Simulation summary

| Formula | Symmetry | Case | Theory | Remark | Average DOS within approximately ±0.4 eV of the Fermi level [states/eV per atom] |
|---|---|---|---|---|---|
| orthorhombic AuCa₆Pt₅ | Immm, orthorhombic | - | r²SCAN | - | 0.211 |
| cubic BaCuSi | P2₁3, cubic | Y-on-Ba substitution, 1 out of 8 | HSE | - | 0.415 |
| rhombohedral CaGa₂Ru | R-3m, rhombohedral | neutral Ca monovacancy, simulation box of 32 atoms | GGA-PBEsol | - | 0.542 |
| CaCu2Al3 | P6/mmm | - | r²SCAN | doubtful | 0.286 |
| orthorhombic GaIr₃Si₄Y₂ | C222, orthorhombic | - | r²SCAN+rVV10 | - | 0.442 |
| trigonal C₂Ga₂MoTa₃ | P3m1, trigonal | - | HSE | - | 0.316 |
| orthorhombic AgAl₃Sc₄ | Pmmm, orthorhombic | neutral antisite Al on the Sc sublattice (next to 4 Ag and 4 Al), simulation box of 32 atoms | GGA-PBEsol | - | 0.674 |
| triclinic C₂Hf₂N₅Ti₅ | P-1, triclinic | - | HSE | - | 0.247 |
| rhombohedral Ag₃Se₃Sn | R-3, rhombohedral | - | HISS | doubtful: the cell's symmetry or starting geometry may have kept it from a lower structure | 0.291 |
| tetragonal Al₅Rh | I4/mcm, tetragonal | Ag-on-Rh substitution, 25% Ag-doped | MS-B86bl | - | 0.291 |
| tetragonal In₅MgNi | P4/mmm, tetragonal | Ag-on-Mg substitution, 1 out of 4 | r²SCAN | - | 0.413 |
| monoclinic ordered Zr₁.₅Ti₁.₅TaSi₄ | Pm, monoclinic | - | GAM | - | 0.466 |
| ZrCoNiZn | I-4m2 | - | r²SCAN | doubtful: the cells may differ in a second way, such as a distortion that only some of them made, so their differences needn't come from the stated change | 0.678 |
| cubic H₃LiNi | Pm-3m, cubic | O-on-H substitution, 1 out of 24 | r²SCAN | - | 0.157 |
| monoclinic InNZr₄ | P2/m, monoclinic | - | vdW-DF2 | doubtful: the average over energy may be far from the value at the Fermi level itself, and can even change the other way | 0.766 |
| monoclinic Ca₃La₃Pd₄ | C2, monoclinic | neutral La monovacancy (site 1 of 2), simulation box of 30 atoms | v2-sregTM | - | 0.666 |